r²SCAN run on silver metagermanate [Cmc21, #36] finished: net moment = 0.0 μB per atom